At the r²SCAN level, B$_5$N$_3$P$_2$ (space group Cm) shows a mean distance from P to its 4 nearest neighbours of 1.930 Å.
According to HSE06, GaAl3AsP2Sb (space group Cm) has a mean distance from P to its 4 nearest neighbours of 2.411 Å and a mean distance from As to its 4 nearest neighbours of 2.471 Å.
At the HSE06 level, Ga2Al2AsP2Sb (space group Cmm2) shows a mean distance from P to its 4 nearest neighbours of 2.411 Å.
At the r²SCAN level, In3Ga3Sb2P4 (space group Cm) shows a mean distance from P to its 4 nearest neighbours of 2.482 Å.
At the r²SCAN level, Al$_4$Si$_4$As$_3$P (space group Cm) shows a mean distance from P to its 4 nearest neighbours of 2.367 Å and a mean distance from As to its 4 nearest neighbours of 2.433 Å.
According to r²SCAN, Cd$_2$GeSiAs$_2$P$_2$ (space group C2) has a mean distance from P to its 4 nearest neighbours of 2.446 Å and a mean distance from As to its 4 nearest neighbours of 2.512 Å.
According to r²SCAN, Ga$_3$AlP$_3$N (space group Pmm2) has a mean distance from P to its 4 nearest neighbours of 2.335 Å.
According to r²SCAN, In$_2$Ga$_2$AsP$_2$Sb (space group P2) has a mean distance from P to its 4 nearest neighbours of 2.502 Å and a mean distance from As to its 4 nearest neighbours of 2.562 Å.
At the r²SCAN level, CaP2N4 (space group Cc) shows a mean distance from P to its 4 nearest neighbours of 1.639 Å.
At the r²SCAN level, Al$_5$N$_2$SbP$_2$ (space group Cm) shows a mean distance from P to its 4 nearest neighbours of 2.350 Å and a mean distance from Sb to its 4 nearest neighbours of 2.616 Å.
At the HSE06 level, Ga$_3$AlAsSbP$_2$ (space group Pmm2) shows a mean distance from P to its 4 nearest neighbours of 2.408 Å.
At the r²SCAN level, InGa2AlP3N (space group Pmm2) shows a mean distance from P to its 4 nearest neighbours of 2.399 Å.